Calculated properties

cubic In2O3, Mg-Zr pair (Mg_In–Zr_In), charge +1, spin 1/2, on the In site with 6 O at a mean 2.18 Å and the In site with 6 O at a mean 2.19 Å, about C1 symmetry; DD-PBE0 on HSE06 geometries; net spin on all the In atoms: -0.03 electrons; net spin on all the Mg atoms: 0.00 electrons; net spin on all the O atoms: 1.03 electrons; net spin on all the Zr atoms: 0.00 electrons
zinc blende InP in No. 216, In antisite on the P site (In_P), charge +2, spin 1, about C3v symmetry; r2SCAN on HSE06 geometries (remark: the ground state is unsure); net spin on all the In atoms: 1.27 electrons; net spin on all the P atoms: 0.73 electrons